Calculated properties

gaseous FeF2(CO)2, name: dicarbonyldifluoroiron
functional: binary-encounter-Bethe (BEB) theory on G0W0 levels//ωB97X-D3(BJ)
remark: not checked against measurements
maximum total ionisation cross section by electron impact: 11.7 Å²
electron energy at the ionization cross section maximum: 109 eV

gaseous PbOCl2, name: dichlorooxolead
functional: binary-encounter-Bethe (BEB) theory on Hartree-Fock orbitals with an ωB97M-V threshold
remark: this method missed its lab check; too low, as an outer core shell is left out
maximum total ionisation cross section by electron impact: 10.8 Å²

gaseous AsMe2(tBu), name: (tert-butyl)dimethylarsine
functional: binary-encounter-Bethe (BEB) theory on Hartree-Fock orbitals with an ωB97M-V threshold
remark: this method missed its lab check
maximum total ionisation cross section by electron impact: 20.5 Å²

gaseous AlHCl, name: chlorohydridoaluminium
functional: binary-encounter-Bethe (BEB) theory on G0W0 levels//ωB97X-D3(BJ)
remark: this method missed its lab check
maximum total ionisation cross section by electron impact: 7.41 Å²

gaseous Al(iBu), name: isobutylaluminium
functional: binary-encounter-Bethe (BEB) theory on Hartree-Fock orbitals with an ωB97M-V threshold
remark: this method missed its lab check
maximum total ionisation cross section by electron impact: 14.7 Å²

gaseous AlMe2(OMe), name: methoxodimethylaluminium
functional: binary-encounter-Bethe (BEB) theory on Hartree-Fock orbitals with an ωB97M-V threshold
remark: this method missed its lab check
maximum total ionisation cross section by electron impact: 13.1 Å²

gaseous SnMe3, name: trimethyltin
functional: binary-encounter-Bethe (BEB) theory on G0W0 levels//ωB97X-D3(BJ)
remark: this method missed its lab check
maximum total ionisation cross section by electron impact: 14.7 Å²

gaseous SnCl2(NEt2), name: dichloro(diethylamido)tin
functional: binary-encounter-Bethe (BEB) theory on Hartree-Fock orbitals with an ωB97M-V threshold
remark: this method missed its lab check
maximum total ionisation cross section by electron impact: 22.3 Å²

gaseous GeMe(SiH3), name: methyl(silyl)germanium
functional: binary-encounter-Bethe (BEB) theory on G0W0 levels//ωB97X-D3(BJ)
remark: this method missed its lab check
maximum total ionisation cross section by electron impact: 12.5 Å²

gaseous SnEt2Cl, name: chlorodiethyltin
functional: binary-encounter-Bethe (BEB) theory on G0W0 levels//ωB97X-D3(BJ)
remark: this method missed its lab check
maximum total ionisation cross section by electron impact: 20.4 Å²

gaseous TaCl2Br, name: bromodichlorotantalum
functional: binary-encounter-Bethe (BEB) theory on G0W0 levels//ωB97X-D3(BJ)
remark: not checked against measurements; a ground state's spin is unsure
maximum total ionisation cross section by electron impact: 16.2 Å²
electron energy at the ionization cross section maximum: 64 eV

gaseous SiMe2Br2, name: dibromodimethylsilane
functional: binary-encounter-Bethe (BEB) theory on Hartree-Fock orbitals with an ωB97M-V threshold
remark: this method missed its lab check
maximum total ionisation cross section by electron impact: 16.2 Å²

gaseous In(MeCp)Me, name: methyl(methylcyclopentadienyl)indium
functional: binary-encounter-Bethe (BEB) theory on Hartree-Fock orbitals with an ωB97M-V threshold
remark: this method missed its lab check
maximum total ionisation cross section by electron impact: 21.2 Å²

gaseous TeMe(vinyl), name: methyl(vinyl)tellurium
functional: binary-encounter-Bethe (BEB) theory on Hartree-Fock orbitals with an ωB97M-V threshold
remark: this method missed its lab check
maximum total ionisation cross section by electron impact: 13.1 Å²

gaseous HfCl2(OEt), name: dichloro(ethoxo)hafnium
functional: binary-encounter-Bethe (BEB) theory on G0W0 levels//ωB97X-D3(BJ)
remark: not checked against measurements
maximum total ionisation cross section by electron impact: 18.9 Å²
electron energy at the ionization cross section maximum: 72 eV

gaseous GeMe3Et, name: ethyltrimethylgermane
functional: binary-encounter-Bethe (BEB) theory on G0W0 levels//ωB97X-D3(BJ)
remark: this method missed its lab check
maximum total ionisation cross section by electron impact: 19.8 Å²

gaseous BrF, name: bromine monofluoride
functional: binary-encounter-Bethe (BEB) theory on G0W0 levels//ωB97X-D3(BJ)
remark: this method missed its lab check
maximum total ionisation cross section by electron impact: 4.94 Å²

gaseous Si(vinyl)Cl, name: chloro(vinyl)silicon
functional: binary-encounter-Bethe (BEB) theory on G0W0 levels//ωB97X-D3(BJ)
remark: this method missed its lab check
maximum total ionisation cross section by electron impact: 12.3 Å²

gaseous GaMe2Cl, name: chlorodimethylgallium
functional: binary-encounter-Bethe (BEB) theory on G0W0 levels//ωB97X-D3(BJ)
remark: this method missed its lab check
maximum total ionisation cross section by electron impact: 12.9 Å²

gaseous MoCl4(NCMe)2, name: bis(acetonitrile)tetrachloromolybdenum
functional: binary-encounter-Bethe (BEB) theory on G0W0 levels//ωB97X-D3(BJ)
remark: not checked against measurements
maximum total ionisation cross section by electron impact: 35.3 Å²
electron energy at the ionization cross section maximum: 68 eV

gaseous ZnMe, name: methylzinc
functional: binary-encounter-Bethe (BEB) theory on G0W0 levels//ωB97X-D3(BJ)
remark: this method missed its lab check
maximum total ionisation cross section by electron impact: 6.92 Å²

gaseous SbCl2(SH), name: dichloro(sulfanyl)antimony
functional: binary-encounter-Bethe (BEB) theory on Hartree-Fock orbitals with an ωB97M-V threshold
remark: this method missed its lab check
maximum total ionisation cross section by electron impact: 14.1 Å²

gaseous SiF(NMe2)2, name: bis(dimethylamido)fluorosilicon
functional: binary-encounter-Bethe (BEB) theory on G0W0 levels//ωB97X-D3(BJ)
remark: this method missed its lab check
maximum total ionisation cross section by electron impact: 21.0 Å²

gaseous Se(iPr), name: isopropylselenium
functional: binary-encounter-Bethe (BEB) theory on G0W0 levels//ωB97X-D3(BJ)
remark: this method missed its lab check
maximum total ionisation cross section by electron impact: 13.4 Å²

gaseous AlFBr, name: bromofluoroaluminium
functional: binary-encounter-Bethe (BEB) theory on Hartree-Fock orbitals with an ωB97M-V threshold
remark: this method missed its lab check
maximum total ionisation cross section by electron impact: 7.53 Å²

gaseous Ga(NCO), name: (isocyanato)gallium
functional: binary-encounter-Bethe (BEB) theory on G0W0 levels//ωB97X-D3(BJ)
remark: this method missed its lab check
maximum total ionisation cross section by electron impact: 8.05 Å²

gaseous BMe(OiPr), name: isopropoxo(methyl)boron
functional: binary-encounter-Bethe (BEB) theory on Hartree-Fock orbitals with an ωB97M-V threshold
remark: this method missed its lab check
maximum total ionisation cross section by electron impact: 14.0 Å²

gaseous Rh(dmae), name: (2-dimethylaminoethoxo)rhodium
functional: binary-encounter-Bethe (BEB) theory on G0W0 levels//ωB97X-D3(BJ)
remark: not checked against measurements; a ground state's spin is unsure; spin-contaminated
maximum total ionisation cross section by electron impact: 25.6 Å²
electron energy at the ionization cross section maximum: 73 eV

gaseous BF2I, name: difluoroiodoborane
functional: binary-encounter-Bethe (BEB) theory on Hartree-Fock orbitals with an ωB97M-V threshold
remark: this method missed its lab check
maximum total ionisation cross section by electron impact: 7.77 Å²

gaseous BMe2(tBu), name: (tert-butyl)dimethylborane
functional: binary-encounter-Bethe (BEB) theory on G0W0 levels//ωB97X-D3(BJ)
remark: this method missed its lab check
maximum total ionisation cross section by electron impact: 20.5 Å²

gaseous GaFBr, name: bromofluorogallium
functional: binary-encounter-Bethe (BEB) theory on G0W0 levels//ωB97X-D3(BJ)
remark: this method missed its lab check
maximum total ionisation cross section by electron impact: 8.15 Å²

gaseous BH3(thf), name: trihydrido(tetrahydrofuran)boron
functional: binary-encounter-Bethe (BEB) theory on G0W0 levels//ωB97X-D3(BJ)
remark: this method missed its lab check
maximum total ionisation cross section by electron impact: 15.4 Å²